Computed values

Calculations on GeAs (space group C2/m) with r2SCAN yield a ρ_calc of 4.51 g/cm3, a decomposition energy (negative if stable) of 5 meV atom⁻¹ and an E_coh of 3.43 eV/atom. Measurements on it find a density of 5.37 g/cm³ (SiAs type, directly measured density).
With r2SCAN, we obtain for Ba3InO (space group Imma) a ρ_calc of 5.40 g/cm3, a decomposition energy (negative if stable) of -25 meV atom⁻¹, an E_coh of 3.67 eV/atom and a DOS at EF of 0.67 per eV per atom.
Calculations on GdIn3Ga8F36 (space group P-3, no. 147) with r2SCAN yield a ρ_calc of 4.45 g/cm3, a decomposition energy (negative if stable) of 27 meV atom⁻¹ and an E_coh of 4.35 eV/atom.
Calculations on YBe2 (space group P6/mmm, no. 191) with r2SCAN+rVV10 yield a ρ_calc of 3.53 g/cm3, a decomposition energy (negative if stable) of 182 meV atom⁻¹, an E_coh of 4.00 eV/atom and a DOS at EF of 0.80 per eV per atom.
With r2SCAN, we obtain for tantalum nitride (TaN) (space group I41md, no. 109) a ρ_calc of 15.02 g/cm3, a decomposition energy (negative if stable) of 60 meV atom⁻¹ and an E_coh of 7.67 eV/atom. Experiment gives TaN (hexagonal, P-62m) a density of 14.36 g/cm³ (theoretical density) and a cohesive energy of 7.8 eV per atom (atomization enthalpy at 298 K, thermochemical cycle).
Calculations on Ba2Mg2Zn2B3As4N3 (space group P-1, no. 2) with r2SCAN yield a ρ_calc of 4.37 g/cm3, a decomposition energy (negative if stable) of 49 meV atom⁻¹ and an E_coh of 4.52 eV/atom.
Calculations on TiInB (space group P-6m2, no. 187) with r2SCAN yield a ρ_calc of 6.38 g/cm3, a decomposition energy (negative if stable) of 59 meV atom⁻¹, an E_coh of 5.06 eV/atom and a DOS at EF of 0.38 per eV per atom.
With r2SCAN, we obtain for ZnSc2Ga2O7 (space group P-6m2, no. 187) a ρ_calc of 5.05 g/cm3 and an E_coh of 5.66 eV/atom.
Calculations on Cs2Sc6Ge6N3 (space group P-3, no. 147) (non-spin-polarized) with r2SCAN yield a ρ_calc of 4.50 g/cm3, an E_coh of 4.55 eV/atom and a DOS at EF of 0.554 per eV per atom.
Calculations on GaN (space group P42/mnm) with r2SCAN yield a ρ_calc of 5.84 g/cm3 and an E_coh of 4.41 eV/atom. Experimentally, GaN (wurtzite, P63mc) has a density of 6.15 g/cm³ (300 K) and a cohesive energy of 4.48 eV per atom.
Calculations on ThCo2AsN (space group Cmcm) with r2SCAN yield a ρ_calc of 10.06 g/cm3, an E_coh of 5.43 eV/atom and a DOS at EF of 0.276 per eV per atom.
With r2SCAN, we obtain for V7S12 (space group C2/m, no. 12) a ρ_calc of 3.03 g/cm3, a decomposition energy (negative if stable) of 38 meV atom⁻¹, an E_coh of 4.70 eV/atom and a DOS at EF of 0.21 per eV per atom.
With r2SCAN, we obtain for ordered Sn0.1Si0.9 (space group I-4, no. 82) a ρ_calc of 2.89 g/cm3, a decomposition energy (negative if stable) of 45 meV atom⁻¹ and an E_coh of 4.48 eV/atom.
With r2SCAN, we obtain for W16Mo15Ga (space group Immm) a ρ_calc of 14.67 g/cm3, a decomposition energy (negative if stable) of 37 meV atom⁻¹, an E_coh of 6.70 eV/atom and a DOS at EF of 0.38 per eV per atom.
Calculations on Tl2Ti4O9 (space group C2/m, no. 12) with r2SCAN+rVV10 yield a ρ_calc of 6.03 g/cm3, a decomposition energy (negative if stable) of 3 meV atom⁻¹ and an E_coh of 6.21 eV/atom.
Calculations on W7SbO24 (space group P-1, no. 2) with r2SCAN+U yield a ρ_calc of 6.91 g/cm3, a decomposition energy (negative if stable) of 41 meV atom⁻¹ and a DOS at EF of 0.29 per eV per atom.
With r2SCAN+D4, we obtain for LaSiC6 (space group P6/mmm, no. 191) a ρ_calc of 4.07 g/cm3 and a DOS at EF of 0.244 per eV per atom.
Calculations on Na3Y4CuSe2S6 (space group Cm, no. 8) with r2SCAN yield a ρ_calc of 3.77 g/cm3 and an E_coh of 4.83 eV/atom.
With r2SCAN+U+rVV10, we obtain for CuSeO4 (space group P-1) a ρ_calc of 4.85 g/cm3 and a decomposition energy (negative if stable) of 29 meV atom⁻¹.
Calculations on TeSO6 (space group C2/m) with r2SCAN yield a ρ_calc of 3.95 g/cm3, a decomposition energy (negative if stable) of 42 meV atom⁻¹ and an E_coh of 3.78 eV/atom.
Calculations on LiDyTe2 (space group R-3m, no. 166) with r2SCAN+rVV10 yield a ρ_calc of 6.24 g/cm3 and a decomposition energy (negative if stable) of -37 meV atom⁻¹.
With r2SCAN+rVV10, we obtain for Cs2Ca2BiSb (space group Pmma, no. 51) a ρ_calc of 4.30 g/cm3, a decomposition energy (negative if stable) of 0 meV atom⁻¹ and an E_coh of 2.87 eV/atom.
Calculations on Al2Te2Se (space group Cmc21) with r2SCAN+rVV10 yield a ρ_calc of 4.31 g/cm3, a decomposition energy (negative if stable) of 35 meV atom⁻¹ and an E_coh of 3.68 eV/atom.
With r2SCAN+D4, we obtain for Sb8Te (space group P-3m1, no. 164) a ρ_calc of 6.88 g/cm3, a decomposition energy (negative if stable) of 58 meV atom⁻¹ and a DOS at EF of 0.61 per eV per atom.